According to r2SCAN meta-GGA, oxygen vacancy with incorporated hydrogen near the interface between amorphous HfO₂ and the amorphous SiO₂ beneath it (1.5 Å into the amorphous SiO2 from interface 1) (remark: one site in one model; the passivant doesn't stay bonded at the defect; its depth differs with its charge; not checked against measurements) has an EB, positive when bound, relative to interstitial H 4.0 Å deep in amorphous SiO₂, EF = E_VBM of amorphous HfO₂ of 0.21 eV.